| Compound | Symmetry | System | Functional | Result |
|---|---|---|---|---|
| Mg2In3 | #166 | (10-11) face, 11.5 Å thick layer | DFT (r2SCAN) | average nearest-neighbor distance ⟨dNN⟩ 2.975 Å; slab thickness between the outermost nuclei 10.37 Å; minimum interatomic distance 2.910 Å |
| PtSnS | #29 | (100) face, 6.1 Å thick layer | hybrid DFT (HSE06) | average nearest-neighbor distance ⟨dNN⟩ 2.385 Å; slab thickness between the outermost nuclei 4.395 Å; minimum interatomic distance 2.369 Å |
| LuNbO4 | #12 | (001) face, 6.7 Å thick layer | hybrid DFT (HSE06) | average nearest-neighbor distance ⟨dNN⟩ 1.922 Å; slab thickness between the outermost nuclei 6.501 Å; minimum interatomic distance 1.702 Å |
| Lu2Au2In | P4/mbm | (100) surface, 11.6 Å film | DFT (r2SCAN) | average nearest-neighbor distance ⟨dNN⟩ 2.873 Å; slab thickness between the outermost nuclei 9.909 Å; minimum interatomic distance 2.840 Å |
| CaAg2GeS4 | #23 | (100) face, 6.8 Å thick layer | DFT (r2SCAN) | average nearest-neighbor distance ⟨dNN⟩ 2.386 Å; slab thickness between the outermost nuclei 5.963 Å; minimum interatomic distance 2.217 Å |
| Na2TcI6 | #148 | 2D form, thickness of 3 layers | r²SCAN+rVV10 | average nearest-neighbor distance ⟨dNN⟩ 2.803 Å; thickness t measured between outermost atomic centres 15.64 Å; average layer spacing d_avg 6.229 Å |
| V5Mo3 | #123 | (110) face, 6.4 Å thick layer | DFT (r2SCAN) | average nearest-neighbor distance ⟨dNN⟩ 2.567 Å; slab thickness between the outermost nuclei 4.335 Å; minimum interatomic distance 2.531 Å |
| Sc5Au4In | #123 | (101) face, 13.2 Å thick layer | DFT (r2SCAN) | average nearest-neighbor distance ⟨dNN⟩ 2.847 Å; slab thickness between the outermost nuclei 12.26 Å; minimum interatomic distance 2.723 Å |
| FeCo5Pd | R3m | (11-20) surface, 5.1 Å film | DFT-PBEsol | average nearest-neighbor distance ⟨dNN⟩ 2.358 Å; slab thickness between the outermost nuclei 4.219 Å; minimum interatomic distance 2.300 Å |
| PdPtGe | #186 | (10-10) face, 3.5 Å thick layer | DFT (r2SCAN) | average nearest-neighbor distance ⟨dNN⟩ 2.434 Å; slab thickness between the outermost nuclei 3.089 Å; minimum interatomic distance 2.393 Å |
| CoPtZn2 | Fm-3m | (110) surface, 8.3 Å film | DFT (r2SCAN) | average nearest-neighbor distance ⟨dNN⟩ 2.556 Å; slab thickness between the outermost nuclei 6.743 Å; minimum interatomic distance 2.542 Å |
| K3Cl2I | P-3m1 | (11-20) surface, 6.9 Å film | hybrid DFT (HSE06) | average nearest-neighbor distance ⟨dNN⟩ 3.191 Å; slab thickness between the outermost nuclei 5.263 Å; minimum interatomic distance 3.114 Å |